Calculations on a slab model of the (010) surface of CaY$_2$Te$_3$ (roughly 9 Å in thickness, outermost Ca sites occupied by Mg) with r²SCAN yield an electronic density of states near the Fermi level (within about 0.2 eV) of 0.525 states/eV per atom.

Measurements on undoped InSe (γ, R3m) find a band gap of 1.25 eV (single crystal, 298 K, PL peak energy, exfoliated multilayer flake about 20 nm thick, photoluminescence). With rev-vdW-DF2, we obtain for Ta substituting for In (site 2 of 2) in γ-InSe (R3m) (1 in 14) (remark: doubtful) a calculated widest gap in the density of states around E$_F$ of 0.416 eV.

With HSE06, we obtain for neutral antisite Nb on the Ir sublattice (NbIr) in rhombohedral Ti$_3$Nb$_3$Ir$_2$ (R32) (simulation box of 32 atoms) an electronic density of states near the Fermi level (within about 0.4 eV) of 0.692 states/eV per atom.

Calculations on the (100) surface plane of tetragonal ordered Sr$_{0.5}$Ca$_{0.5}$Si$_2$ (I$\bar{4}$m2) (4.3 Å slab) with LDA yield an electron work function of 2.87 eV.

With rMS-RPBEl, we obtain for TiGaO3 (R3c) an electronic density of states near the Fermi level (within about 0.4 eV) of 0.543 states/eV per atom, a spin polarization P close to the Fermi level of 99.20 % and a largest single-site spin moment (m$_{max}$) of 0.904 Bohr magnetons.

With r²SCAN+SOC, we obtain for orthorhombic LuSn$_2$ (Cmcm) an electronic density of states near the Fermi level (within about 0.2 eV) of 0.393 states/eV per atom.

With r²SCAN+D3(BJ)-ATM, we obtain for orthorhombic SrAu$_2$AgGe (Imm2) an electronic density of states near the Fermi level (within about 0.2 eV) of 0.403 states/eV per atom.

With r²SCAN, we obtain for the (010) surface plane of orthorhombic YPtAg (Cmcm) (9.5 Å slab) a surface formation energy of 1.57 J m⁻².

With GGA-PBEsol, we obtain for neutral H in an interstitial position (H$_{i}$) in orthorhombic Ti$_5$Ru$_6$Al (Immm) (24-atom simulation cell, with respect to the elemental phases) a defect formation enthalpy ΔH$_f$ of 0.09 eV.

Calculations on the (101) surface plane of tetragonal Cr$_2$CoB$_2$ (P4/mbm) (9.1 Å slab) with BEEF-vdW yield a magnetic moment of 0.61 μB/atom.

Calculations on hexagonal Mn$_2$Ge (P6$_3$/mmc) with MS-B86bl yield a magnetic moment of 1.37 μB/atom.

Calculations on neutral antisite Mn on the Pd sublattice (MnPd) (site 1 of 4) in tetragonal MnPd$_9$Ni$_2$ (P4/mmm) (simulation box of 48 atoms) with r²SCAN yield an average outward displacement of the defect's nearest neighbors of -0.010 Å and a maximum host-atom displacement of 0.085 Å.